| Formula | Case | Method | Remark | Result |
|---|---|---|---|---|
| gas-phase reaction Hf(CH3)2Cp2 + SiH(OSiH3)3 → Hf(Si(OSiH3)3)(CH3)2Cp + CpH | second reactant: a molecular model of a hydride; surface modeled: silica | ωB97M-V//ωB97X-D3(BJ) | not checked against measurements | enthalpy of activation at 298 K (singlet pathway, from separated reactants) 232.2 kJ mol⁻¹ |
| gas-phase reaction SiMeCl3 + H2O → SiCl3(OH) + CH4 | - | PBE0-D3(BJ) | not checked against measurements; the barrier from the reactants' complex may be much higher | ΔH^‡ at 298 K for one step, referenced to isolated reactants 176.5 kJ mol⁻¹; Eyring activation entropy of one step at 298 K and 1 bar, with separated reactants as reference -149 J/(mol K) |